With r2SCAN, we obtain for VTaP2 (space group Imm2, #44) a Fermi velocity averaged over the Fermi surface of 2.666 10⁵ m/s.
With WC, we obtain for hcp Ni (space group P63/mmc, #194) (remark: doubtful) a Fermi velocity averaged over the Fermi surface of 1.993 10⁵ m/s.
With PBEsol, we obtain for NiPdCoMn (space group Pmm2, #25) a Fermi velocity averaged over the Fermi surface of 2.664 10⁵ m/s, a spin polarisation of the electronic states near the Fermi level of -41.17 %, a Voigt–Reuss–Hill shear modulus of 83.24 GPa, a Hill Young's modulus E_H of 217.6 GPa, a maximum spin magnetic moment on a single atom of 3.352 μ_B and a Voigt-Reuss-Hill Poisson ratio ν_VRH of 0.307.
Calculations on Heusler Ru2TiSn (space group Fm-3m) with LDA yield a Fermi velocity averaged over the Fermi surface of 2.075 10⁵ m/s.